DFT results

Task: estimate the PET-MAD-S 1.6+D3(BJ) (machine-learned potential) result for monoclinic YClBr2 [C2/m, No. 12] (biaxial ε_∥ = +0.75%, (001) plane).
Answer: E(ε) − E(0) 0.422 meV/atom and half-trace of the in-plane stress tensor (compression negative) 0.262 GPa

Task: estimate the DFT (r2SCAN) result for Mg3NSb [Pm-3m] (+1.6% biaxial strain in the (001) plane, other dimensions held).
Answer: E(ε) − E(0) 5.221 meV/atom and half-trace of the in-plane stress tensor (compression negative) 3.105 GPa

Task: estimate the hybrid DFT (HSE06) result for tetragonal TiPtNiZn [I-4m2, No. 119] (-0.75% strain applied along the [100] axis).
Answer: E(ε) − E(0) 0.176 meV/atom and uniaxial stress (tension positive) -0.524 GPa

Q: What does Tersoff (force field) give for orthorhombic GeSi7 [Pmm2, No. 25] (+3% strain applied along the [001] axis)?
A: The E(ε) − E(0) is 5.389 meV/atom and the uniaxial stress (tension positive) is 2.879 GPa.

Q: What does r2SCAN+rVV10 give for tetragonal ZnPbP2 [I-42d, No. 122] (biaxial ε_∥ = +2%, (001) plane)?
A: The E(ε) − E(0) is 5.564 meV/atom and the half-trace of the in-plane stress tensor (compression negative) is 1.825 GPa.

Task: estimate the PET-OMat-S (machine-learned potential) result for trigonal Ga2B4As3Sb3 [P3m1, No. 156] (biaxial ε_∥ = +2%, (0001) plane).
Answer: E(ε) − E(0) 8.963 meV/atom and half-trace of the in-plane stress tensor (compression negative) 3.579 GPa

Q: What does MACE-MPA-0 (machine-learned potential) give for monoclinic Ag2P2O7 [C2/m, No. 12] (strained +3.38% in shear between [001] and [010])?
A: The E(ε) − E(0) is 1.428 meV/atom and the stress in shear is 0.986 GPa.

Task: estimate the optB88-vdW result for cubic MgTe [F-43m, No. 216] (+1.6% (001) biaxial strain, out-of-plane dimension fixed).
Answer: E(ε) − E(0) 3.986 meV/atom and half-trace of the in-plane stress tensor (compression negative) 1.107 GPa

Q: What does rigid-ion Morse (force field) give for tetragonal Li2O [P42/mnm, No. 136] ([100] axis strained by +1.5%, remaining dimensions unchanged)?
A: The E(ε) − E(0) is 0.549 meV/atom and the uniaxial stress (tension positive) is 1.185 GPa.

Q: What does rVV10 give for tetragonal SrAl2Te4 [I422, No. 97] (biaxial ε_∥ = -1.5%, (001) plane)?
A: The E(ε) − E(0) is 2.596 meV/atom and the half-trace of the in-plane stress tensor (compression negative) is -0.837 GPa.

Q: What does DFT (LDA) give for monoclinic InBiO4 [P2/c, No. 13] (biaxial ε_∥ = -1.5%, (001) plane)?
A: The E(ε) − E(0) is 4.485 meV/atom and the half-trace of the in-plane stress tensor (compression negative) is -3.792 GPa.

Task: estimate the SOGGA11 result for rhombohedral CdHg4SeTe4 [R3m, No. 160] (biaxial ε_∥ = +3%, (11-20) plane).
Answer: E(ε) − E(0) 6.061 meV/atom and half-trace of the in-plane stress tensor (compression negative) 0.548 GPa

Task: estimate the DFT-PBEsol result for monoclinic SrCa5O6 [C2/m, No. 12] (-1.5% (001) biaxial strain, out-of-plane dimension fixed).
Answer: E(ε) − E(0) 5.510 meV/atom and half-trace of the in-plane stress tensor (compression negative) -4.312 GPa

Task: estimate the revTPSS result for tetragonal CaSnTe2 [P4/mmm, No. 123] (biaxial ε_∥ = -3%, (001) plane).
Answer: E(ε) − E(0) 23.43 meV/atom and half-trace of the in-plane stress tensor (compression negative) -4.192 GPa

Q: What does DFT-PBEsol give for triclinic BeAg2GeTe3Se [P1, No. 1] (+3% (001) biaxial strain, out-of-plane dimension fixed)?
A: The E(ε) − E(0) is 16.33 meV/atom and the half-trace of the in-plane stress tensor (compression negative) is 3.086 GPa.

Q: What does PBEsol+D3(BJ) give for trigonal Be6S5O [P31m, No. 157] (biaxial ε_∥ = +0.8%, (0001) plane)?
A: The E(ε) − E(0) is 1.334 meV/atom and the half-trace of the in-plane stress tensor (compression negative) is 2.123 GPa.